Computed values

- orthorhombic ordered PtGe$_{0.5}$Si$_{0.5}$ (#31), +1.5% biaxial strain in (010), no Poisson relaxation: GGA-PBE average nearest-neighbor distance 2.483 Å, shortest Ge nearest-neighbour distance 2.525 Å, d$_{max}$ from Ge to its first coordination shell 3.040 Å
- cubic calcium titanium oxide, at p = 1.5 GPa: rigid-ion Morse (force field) (remark: without LO-TO splitting) highest optical phonon frequency at Γ 762 1/cm
- orthorhombic CaEuAl$_{8}$ (#65): GGA-PBE (remark: doubtful) average DOS within approximately ±0.2 eV of the Fermi level 0.347 states/eV per atom, spin polarization near E$_{F}$ 17.00 %
- monoclinic HfZrS$_{2}$Se$_{2}$ (#6), uniaxial strain ∥ [010]: +0.8%: HSE06@PBE calculated minimum direct band gap 1.467 eV